When a (101) film of BaCo2N2 (about 8 Å thick (on the ordered crystal's own axes), with Cu for the outermost Co) is calculated with HSE06 hybrid DFT, the largest spin moment on one atom is 1.603 μB.
When a neutral W-on-Na antisite (site 2 of 3) in Na$_{3}$LiWO$_{5}$ in P$\bar{1}$ (cell size N$_{atoms}$ = 40) is calculated with AK13 (remark: doubtful: differences from other cells or methods may come from unequal k-meshes, smearings or other settings), the largest spin moment on one atom is 1.925 μB.